Computed values

Crystal, System, Functional, Remark, Result
"thermal ALD of Ir on Ir(111) from Ir(C2H4)2Cp, then HCHO", "doses: 10 Pa for 2 s then 100 Pa for 10 s, with 5 s purges", a mean-field microkinetic model on optB88-vdW//rev-vdW-DF2 (worse than guessing on published processes), "this model missed its lab check; the model has no sink for the precursor's carbon, so any that stays limits growth; no growth of Ir, with solid C favoured; that may be false, as this functional puts deposition too far uphill", net growth per cycle of iridium at a deposition temperature of 100 °C 0.00 atoms/nm²; net growth per cycle of iridium at a deposition temperature of 200 °C 0.00 atoms/nm²; net growth per cycle of iridium at a deposition temperature of 300 °C 0.00 atoms/nm²; net growth per cycle of iridium at a deposition temperature of 400 °C 0.00 atoms/nm²
"thermal ALD of IrSi on Si-terminated IrSi(011) (axes b < a < c) from Ir(EtCp)(cod), then SiH4, then H2", "doses: 10 Pa for 2 s then 100 Pa for 10 s then 100 Pa for 10 s, with 5 s purges, cod: 1,5-cyclooctadiene", a mean-field microkinetic model on r²SCAN+rVV10//rev-vdW-DF2 (worse than guessing on published processes), "this model missed its lab check; growth from the precursor alone may be false; the model has no sink for the precursor's carbon, so any that stays limits growth; no growth of IrSi, with solid SiC favoured; that may be false, as this functional puts deposition too far uphill; not yet steady", net growth per cycle of iridium at a deposition temperature of 100 °C 0.00 atoms/nm²; net growth per cycle of silicon at a deposition temperature of 100 °C 0.00 atoms/nm²; net growth per cycle of iridium at a deposition temperature of 300 °C 0.00 atoms/nm²; net growth per cycle of silicon at a deposition temperature of 300 °C 0.00 atoms/nm²